With r²SCAN, we obtain for TiAl3-type InPd3 a magnetization M of 0.00 μ_B/atom.
Calculations on Mo2Ba3O9 in #167 with r²SCAN yield a magnetization M of 0.00 μ_B/atom.
With r²SCAN, we obtain for cubic pyrochlore Nb2Ca2O7 a magnetization M of 0.00 μ_B/atom.
With r²SCAN, we obtain for Sn2Al2Sr3 in #71 a magnetization M of 0.00 μ_B/atom.
Calculations on NaCl-type LaO with r²SCAN yield a magnetization M of 0.00 μ_B/atom.
With r²SCAN, we obtain for HfBa2O4 in #139 a magnetization M of 0.00 μ_B/atom.
Calculations on LaBaSi2 in #63 with r²SCAN yield a magnetization M of 0.00 μ_B/atom.
With r²SCAN, we obtain for tetragonal MoZnSr2O6 a magnetization M of 0.00 μ_B/atom.
Calculations on alpha-AlAsO4 with r2SCAN+rVV10 yield a magnetization M of 0.00 μ_B/atom.
With r²SCAN, we obtain for tetragonal BaO2 in #139 a magnetization M of 0.00 μ_B/atom.
With r²SCAN, we obtain for GaTa in #65 a magnetization M of 0.00 μ_B/atom.
With r²SCAN, we obtain for B2 MnNi in Pm-3m a magnetization M of 2.40 μ_B/atom.